{"compound": "1T-TiS2 monolayer, free-standing, with one top-side S point vacancy and one Pb atom", "system": "in its adsorbed configuration, reached from the upper face", "method": "r2SCAN+rVV10", "remark": "the spin state depends on the k-mesh", "Hirshfeld moment of Pb [μB]": 0.09, "net spin moment [μB]": 1.26}